Calculations on tetragonal Al2 Cr2 Fe1 Mn1 (P4mm) with r²SCAN yield a density of 5.44 g/cm³, an energy above competing phases of 124 meV/atom, a cohesive energy of 3.75 eV/atom and a states at Fermi level of 0.44 per eV per atom.
Calculations on trigonal Br6 Hg2 Mn1 (P-31m) with r2SCAN+rVV10 yield a barrier to sliding of 1.23 meV/Å² and a barrier to sliding, at the harder gap if there are two of 1.23 meV/Å².